Calculated properties

[DFT (r2SCAN)] H interstitial defect in amorphous InGaZnO₄, Zn–H–Ga bridge in charge state -1, Zn–H 1.71 Å, H–Ga 1.80 Å, min. H···O separation 2.43 Å (remark: a learned potential made the glass; this method's wavenumbers just missed their lab check): highest hydrogen mode frequency, harmonic = 1338 cm-1, H Bader charge = -0.46 e
[DFT (r2SCAN)] H at an interstitial site in amorphous In-Ga-Zn oxide (In:Ga:Zn = 2:1:1 at. ratio), Ga–H–In bridge in charge state -1, Ga–H 1.90 Å, H–In 2.01 Å, min. H···O separation 2.42 Å (remark: a learned potential made the glass; this method's wavenumbers just missed their lab check): highest hydrogen mode frequency, harmonic = 1124 cm-1, H Bader charge = -0.51 e
[DFT (r2SCAN)] O vacancy holding one H in amorphous Ga-Zn oxide (Ga:Zn = 5:1), -1 charge state, H–Ga bond lengths 1.55 Å and 1.86 Å, shortest H···O distance 2.42 Å (remark: a learned potential made the glass; this method's wavenumbers just missed their lab check): highest hydrogen mode frequency, harmonic = 2076 cm-1, H Bader charge = -0.46 e
[DFT (r2SCAN)] interstitial H in amorphous In-Ga-Zn oxide (In:Ga:Zn = 1:1:2), charge -1, with H bonded to Zn at 1.66 Å, Zn at 1.68 Å, and 2.49 Å from the nearest O (remark: a learned potential made the glass; this method's wavenumbers just missed their lab check): highest hydrogen mode frequency, harmonic = 1626 cm-1, H Bader charge = -0.44 e
[DFT (r2SCAN)] one H substituting for O in amorphous In-Ga-Zn oxide (In:Ga:Zn = 3:1:1), Ga–H–In bridge in charge state +1, Ga–H 1.59 Å, H–In 2.32 Å, min. H···O separation 2.34 Å (remark: a learned potential made the glass; this method's wavenumbers just missed their lab check): highest hydrogen mode frequency, harmonic = 1808 cm-1, H Bader charge = -0.44 e